Computed values

| Crystal | Case | Theory | Remark | A_iso(¹³C) [MHz] | Dipolar ¹³C hyperfine coupling constant T (A∥ = a_iso + 2T) [MHz] |
|---|---|---|---|---|---|
| 4H-SiC | W in an interstitial position, 4H polytype, charge +3, spin 1/2, about Cs symmetry, nucleus: C with 3 Si at 1.87 to 1.97 Å and 1 W at 1.98 Å, 1.98 Å from the atom with the most spin | r2SCAN on HSE06 geometries | in a test radical the isotropic part was over 25% off the all-electron value | 7.81 | 13.5 |